DFT results

Within r2SCAN meta-GGA, Ni$_{5}$Mn$_{2}$O$_{8}$ (Immm) is found to have a theoretical density of 6.04 g/cm³, a formation energy ΔE$_{cp}$ relative to the most competing phases of 34 meV per atom and a crystal binding energy relative to isolated atoms of 4.94 eV per atom. Within r2SCAN meta-GGA, Co3Al2O8 (R-3m) is found to have a formation energy from the elements of -1.90 eV per atom. Ca2As7I (P213) was studied in r2SCAN meta-GGA, where its volume per atom equals 26.1 A^3/atom. SrCa3Ni13 (R3m) was studied in r2SCAN meta-GGA, where its theoretical density equals 6.43 g/cm³, its formation energy ΔE$_{cp}$ relative to the most competing phases equals 59 meV per atom and its electronic DOS g(E$_{F}$) equals 0.72 per eV per atom. NaLa$_{2}$Sb$_{3}$SeI (C2/m) was studied in r²SCAN+rVV10, where its magnetic moment equals 0.00 μB/atom. Within r2SCAN meta-GGA, interstitial He in Lu6Hf3N10 (Cmc21) is found to have a binding energy E$_{b}$ of one inserted He atom of -2.31 eV, a volume change on inserting one He atom of 5.6 Å3 and a change in total magnetization of the cell upon insertion of one He atom of 0.00 Bohr magnetons. Ba3Sn(PF6)8 (Amm2) was studied in HSE06+D3, where its magnetic moment equals 0.00 μB/atom. Mg$_{4}$W$_{3}$Mo$_{2}$N$_{10}$H$_{2}$ (P6$_{3}$/mmc) was studied in r²SCAN+rVV10, where its compression modulus equals 181 GPa. Within r²SCAN+rVV10, Sr$_{2}$(CN$_{2}$)F$_{2}$ (Cmce) is found to have a formation energy from the elements of -2.41 eV per atom. Within r2SCAN meta-GGA, Ti$_{2}$Co$_{2}$GeTe (P$\bar{4}$m2) is found to have a theoretical density of 7.32 g/cm³, a formation energy ΔE$_{cp}$ relative to the most competing phases of 21 meV per atom and a crystal binding energy relative to isolated atoms of 4.77 eV per atom. Within HSE06 hybrid DFT, CeCdF$_{6}$ (R$\bar{3}$) is found to have a theoretical smallest direct gap of 4.78 eV. CeNbO$_{4}$ (cerium niobate) (I4$_{1}$/amd) was studied in r2SCAN meta-GGA, where its compression modulus equals 118 GPa. Nd$_{8}$PaO$_{4}$(AsO$_{4}$)$_{7}$ (P1) was studied in r2SCAN meta-GGA, where its formation energy from the elements equals -2.68 eV per atom. Within r²SCAN+rVV10, Ag2CdSiTeSe3 (Cm) is found to have a compression modulus of 48 GPa. LiZn$_{2}$AlSe$_{4}$ (I$\bar{4}$2m) was studied in r2SCAN meta-GGA, where its theoretical density equals 4.37 g/cm³ and its crystal binding energy relative to isolated atoms equals 3.33 eV per atom. Within a learned potential, on a structure that the potential relaxed and DFT didn't, Hf$_{18}$Nb$_{3}$TlC$_{14}$Sb$_{13}$N (R3) is found to have a MLIP-relaxed volume (no DFT relaxation) of 19.59 A^3/atom, a formation energy from a machine-learning potential on its own relaxed structure without DFT relaxation of -0.774 eV per atom and a machine-learned force field energy above the hull of competing phases (MLFF-optimised geometry, not optimised by DFT) of 104 meV per atom. Within r²SCAN+rVV10, CsSc$_{8}$Si$_{2}$Te$_{8}$ (P2/m) is found to have a surface energy for the energetically favored orientation and termination of 0.24 J m⁻² and a WF of the most easily formed facet in its most stable termination of 1.17 eV. Within r2SCAN meta-GGA, YMgAlGeO6 (P21/c) is found to have a modulus of elasticity in shear of 68 GPa and a Young's modulus E of 172 GPa. PbZn26Te27 (F-43m) was studied in r²SCAN+rVV10, where its theoretical density equals 5.74 g/cm³, its formation energy ΔE$_{cp}$ relative to the most competing phases equals 29 meV per atom and its crystal binding energy relative to isolated atoms equals 2.62 eV per atom. The (10-14) surface of Sb7Te (R3m) was studied in r²SCAN+rVV10, where its E$_{surf}$ equals 0.38 J m⁻². Within r2SCAN meta-GGA, Ti2BN (P-3m1) (remark: the magnetic order is undecided) is found to have a magnetic moment of 0.07 μB/atom. Sc$_{2}$WO$_{6}$ (P321) was studied in r2SCAN meta-GGA, where its modulus of elasticity in shear equals 74 GPa and its Young's modulus E equals 195 GPa. Within the study of doping limits (r²SCAN+rVV10, against HSE06's band edges), Ge4Se3S (R-3m) is found to have a p-type doping limit relative to the valence band maximum of -0.99 eV and an n-type Fermi-level limit below E$_{C}$ of 0.47 eV. Within r2SCAN meta-GGA, type-I clathrate Ba$_{4}$Zn$_{3}$Si$_{20}$ is found to have a volume per atom of 21.0 A^3/atom.